An O atom (bonded to 1 In and 3 Zn; 3.26 Å from the defect) at an O vacancy holding two H (charge +2; as one H on metal and a hydroxyl; the missing O was bonded to 4 Zn; nearest metals Zn at 1.9 Å, Zn at 2.0 Å, Zn at 2.2 Å, Zn at 2.4 Å and Zn at 2.7 Å) in indium zinc oxide (amorphous, 1 In per 5 Zn) was studied in r2SCAN meta-GGA (remark: not checked against measurements; a learned potential made the glass; without the cell's charged background, about 0.2 eV higher per unit of positive charge; with the core hole its sign may differ), where its initial-state oxygen 1s core-electron binding energy minus its mean value in the film without defects equals 0.31 eV and its O 1s BE shift (initial state only, same atom, defective minus pristine) equals 0.10 eV.

Substitutional Os on the Ga site (OsGa) in β-Ga2O3 (C2/m) (charge +1, spin 1, on the Ga site with 6 O at a mean 2.00 Å, about Cs symmetry, nucleus: Ga with 6 O at 1.91 to 2.16 Å, 3.14 Å from the atom with the most spin, mean of 2 alike) was studied in r2SCAN on HSE06 geometries (remark: the isotropic part lacks core polarization; in a test radical the isotropic part was over 25% off the all-electron value), where its gallium-69 contact hyperfine constant equals 49.8 MHz and its ⁶⁹Ga anisotropic hyperfine parameter b (A∥ = a + 2b) equals 1.49 MHz.

Within HISS + transition-state theory with a kT/h prefactor, a Si dangling bond (backed by three Si) near the interface of SiO2 on Si(001) (0.7 Å into the Si from interface 2, total charge +1, reaction: Si-H → bare Si + H in a nearby bond) (remark: one path at one site in one model; the products have a lower arrangement; the same calculation in HSE06 missed its lab check) is found to have a decadic logarithm of the ZPVE-corrected rate constant of the reverse reaction in s⁻¹ at 125 °C of 8.1 and a decadic logarithm of the ZPVE-corrected rate constant of the reverse reaction in s⁻¹ at 400 °C of 10.3.

Within PBEsol on HSE06 geometries, Cu on Hf's site in HfSiO4 (I41/amd) (charge 0, spin 3/2, about Cs symmetry, nucleus: Si with 4 O at 1.57 to 1.67 Å, 3.49 Å from the atom with the most spin) (remark: a lower, rearranged state exists; the ground state is unsure; the isotropic part lacks core polarization) is found to have a ²⁹Si isotropic hyperfine coupling constant of 8.14 MHz and an anisotropic ²⁹Si hyperfine constant b (A∥ = a + 2b) of -0.16 MHz.

Within HSE06 ΔSCF on r2SCAN+rVV10 geometries, an F atom (bonded to B; accepting an H bond from N, accepting an H bond from O) of intact adsorbed BF3 on aminated monoclinic HfO2(001), with 3.8 bridging NH2 and 3.8 bridging OH per nm² (coverage 0.95 per nm²) (remark: not checked against measurements; the surface is metastable, as it has a lower form) is found to have a F 1s core-level shift (CLS) from the line of F bound to B in gas-phase BF3 of -4.18 eV.

Within r2SCAN+rVV10, the band of the antisymmetric C-H stretch of CH3 bonded to Ru and Si (2 modes per cell) at the reacting site after the step SiHMe3 → SiMe3* + H* on bare Ru(0001) (1.0 nm² cell) (remark: not checked against measurements; the product may have lower forms) is found to have an infrared intensity I⊥ (per cell, field perpendicular to the surface plane) of 0.1 km/mol.

Within ωB97M-V/SMD//B3LYP-D4, the Sn(CH3)2(OH)-OSn(OH)2CH3 cluster (model of a Sn-oxo resist) undergoing Sn-O bond cleavage by HF2⁻ in aqueous solution (1 M etchant, 3 more waters treated explicitly, bond from the metal to the incoming group forms first) (remark: this method missed its lab check; includes the metal's uptake of water; the metal may hold too few waters; forms with a further bridge, which can be much lower, were left out) is found to have an Eel(product complex) − Eel(separated reactants) of -103.8 kJ mol⁻¹.

Within HSE06 on r2SCAN geometries, the metal atom (of those within 4 Å) whose 1s level changes most at interstitial H (charge +1) in amorphous InGaZnO4 (remark: such values missed their lab check, which had only other elements; a learned potential made the glass; some sites include a lasting rearrangement of the glass) is found to have a mean absolute nuclear quadrupole coupling constant C_Q of indium-115 across 13 sites where that atom is indium of 239 MHz, a ¹¹⁵In C_Q magnitude (min. of 13 In sites) of 55 MHz, a max abs(C_Q) for ¹¹⁵In over 13 sites where that atom is In of 358 MHz, a standard deviation (1σ) of the magnitude of the ¹¹⁵In quadrupolar coupling constant C_Q over 13 In sites of 77 MHz and a mean absolute ¹¹⁵In NQCC (C_Q) for the 6 sites with 6 O in the first coordination shell of 211 MHz.

The etch step (*Si)SiBr3 + H(g) → *Si• + SiHBr3(g) (H• breaking the last Si-Si back bond) on (111)-oriented silicon in which every top surface atom carries one H atom (A_cell = 1.15 nm²) was studied in RPBE//r2SCAN+rVV10 (remark: not checked against measurements), where its ΔE (separated reactants → separated products) equals -1.64 eV, its E(adsorbed products) − E(separated reactants) equals -1.48 eV and its desorption energy of the gas-phase product equals -0.16 eV.

Substitutional Hf on the Al site (HfAl) in α-Al2O3 (defect charge -1, concentration 1e20 cm⁻³, carrier-phonon scattering not included) was studied in r2SCAN + T-matrix and Boltzmann transport (remark: this method missed its lab check on dopants that give free carriers), where its ⟨τph-def⁻¹⟩ at 2 THz (mass difference only) equals 3.8 ns⁻¹, its ⟨τph-def⁻¹⟩ at 3 THz (mass difference only) equals 57 ns⁻¹, its ⟨τph-def⁻¹⟩ at 4 THz (mass difference only) equals 550 ns⁻¹, its ⟨τph-def⁻¹⟩ at 6 THz (mass difference only) equals 90 ns⁻¹, its ⟨τph-def⁻¹⟩ at 8 THz (mass difference only) equals 71 ns⁻¹ and its ⟨τph-def⁻¹⟩ at 12 THz (mass difference only) equals 43 ns⁻¹.

Within B3LYP-D4/C-PCM, the transition state in the aqueous cleavage of the Si-O bond of Si(CH=CH2)(CH3)2-OSiH3 (a cluster model of a silylated oxide or low-k film) by acid hydrolysis with H3O⁺ (3 further explicit waters, etchant at 1 mol/L, direct path with no adduct; at this point: Si-O forms, Si-O breaks and H transfer) is found to have a d(Si–O) for the bond to the leaving group of 1.805 Å, a magnitude of the imaginary frequency ν‡ of 60 cm-1, a Si-O distance (forming bond) of 2.894 Å and an angle between the incoming and leaving groups at the reaction center of 177 deg.

Within r2SCAN+rVV10//rev-vdW-DF2, I elimination from cyclo[C(CH3)(SiI3)CHCHCHCH]* to cyclo[C(CH3)(SiI2)CHCHCHCH]* + I* on HfSi(210) with Si termination (axes b < c < a) (remark: not checked against measurements; an adsorbate has partly split) is found to have a reaction energy at infinite separation of the adsorbed species of -1.68 eV.